Task: estimate the r2SCAN + spin-orbit coupling result for valence-band holes in SrHBr (space group P4/nmm, tetragonal).
Answer: peak thermoelectric power factor per relaxation time at room temperature 14 ×10¹⁰ W/(m K² s), peak thermoelectric power factor per relaxation time at 600 K 34 ×10¹⁰ W/(m K² s) and peak thermoelectric power factor per relaxation time at 900 K 46 ×10¹⁰ W/(m K² s)

Q: What does r2SCAN+U give for MnFeSi2O6 (space group C2/c, monoclinic) (remark: without LO-TO splitting)?
A: The top zone-centre optical mode is 1035 cm⁻¹.

Q: What does r²SCAN give for ScSbO4 (space group Cmmm, orthorhombic) (600 K)?
A: The median speed of heat-carrying phonons along the highest-κ direction is 3.8 km s⁻¹ and the median phonon scattering time for heat-carrying modes in the direction of best heat conduction is 3.9 ps.

Task: estimate the r²SCAN result for ErAsSe (space group Pnma, orthorhombic) (600 K).
Answer: frequency at 50% cumulative lattice thermal conductivity for 100 nm grains 83 cm⁻¹ and frequency at 90% cumulative lattice thermal conductivity for 100 nm grains 149 cm⁻¹